Task: estimate the DFT (r2SCAN) result for CrPt2Al4 in No. 166.
Answer: E_form -0.91 eV atom⁻¹

Q: What does hybrid DFT (HSE06) give for Sc2Co3In in No. 194?
A: The E_form is -0.39 eV atom⁻¹.

Q: What does DFT-LDA give for C6Cl8O4 in No. 2 (remark: doubtful: it includes the strain energy of another functional's geometry)?
A: The E_form is -0.54 eV atom⁻¹.

Q: What does SevenNet-0 (machine-learned potential) give for Ba4Au4AsPBi2 in No. 187?
A: The E_form is -0.85 eV atom⁻¹.

Task: estimate the hybrid DFT (HSE06) result for La2Ag2Cu in C2/m.
Answer: E_form -0.24 eV atom⁻¹

Task: estimate the rev-vdW-DF2 result for TaSnSe4 in No. 164.
Answer: E_form -0.51 eV atom⁻¹

Task: estimate the DFT (r2SCAN) result for Cr3Ni in No. 223.
Answer: E_form 0.31 eV atom⁻¹

Task: estimate the PET-OMat-S+D3(BJ) (machine-learned potential) result for Bi3InS2Te4 in No. 160.
Answer: E_form -0.32 eV atom⁻¹